DFT results

Al7 Cu6 Pd1 Se14 (P-4m2, no. 115); GGA-PBEsol; elastic shear modulus 27 GPa; Young's modulus 71 GPa
Cr1 Cu3 W2 (P1, no. 1); r²SCAN; density 12.58 g/cm3; energy above the lowest-energy combination of other phases 87 meV/atom; cohesive energy per atom 5.10 eV per atom; density of states at the Fermi energy 0.33 per eV per atom